Calculated properties

crystal	system	method	remark	BE(Br 3d5/2) relative to the Fermi edge with single-line experimental calibration [eV]
pristine NiSi(010) in the Pnma setting with b as the smallest lattice parameter	Br atom (in Br3Ti; bonded to Ti, and to Si of the surface) of reacted TiBr4 (split into Br3Ti (on Ni and Si) and Br (on Si)), surface coverage 0.89 nm⁻²	PBEsol ΔSCF on r2SCAN+rVV10 geometries	its lab check passed, but had no case like this; the thin slab distorts; the surface is metastable, as it has a lower form; other products may be lower	69.21